DFT results

RuCuAl₄ (P4/nmm, No. 129), (100) slab, thickness t = 6.2 Å / PBE+rVV10L / E_vac − E_F: 4.38 eV
ZnPb (P4/mmm, No. 123) / GGA-PBE (remark: doubtful: the k-mesh, or the interpolation on it, may be too coarse) / D(E) averaged from about 0.4 eV below to about 0.4 eV above E_F: 0.461 states/eV per atom